Computed values

## tetragonal CrFe5Al4 in #123, [001] axis strained uniaxially by +0.75%
PBEsol results
remark: doubtful
magnetic moment: 0.14 Bohr magnetons per atom

## rhombohedral SnB2VO6 in #148, [0001] axis strained uniaxially by -2.4%
r2SCAN results
magnetic moment: 0.10 Bohr magnetons per atom

## rhombohedral Cr2TiTa2C5 in #160
rMS-RPBEl results
magnetic moment: 0.43 Bohr magnetons per atom

## hexagonal Nb2Fe3Co in #194, at 12 GPa
MS-PBEl results
remark: doubtful
magnetic moment: 0.45 Bohr magnetons per atom

## orthorhombic Ti4Mn3Ru in #47
PBEsol results
magnetic moment: 0.20 Bohr magnetons per atom

## C6H18Cr2N12 in R-3
LDA results
magnetic moment: 0.16 Bohr magnetons per atom

## CaFeSi2 in Cmcm
BEEF-vdW results
magnetic moment: 0.00 Bohr magnetons per atom

## rhombohedral GaCoF6 in #148
r2SCAN+rVV10 results
magnetic moment: 0.50 Bohr magnetons per atom

## Co3Au3Sn2 in Pm, +2% uniaxial strain along [010], other dimensions held
HSE06 results
magnetic moment: 0.00 Bohr magnetons per atom

## tetragonal UFe2Si2 in #139, +2.25% biaxial strain in (001), no Poisson relaxation
LDA (VWN) results
magnetic moment: 0.05 Bohr magnetons per atom

## tetragonal Fe2AlGe in #139
PBEsol results
magnetic moment: 0.06 Bohr magnetons per atom

## cubic Co7Al in #225
LDA results
magnetic moment: 1.17 Bohr magnetons per atom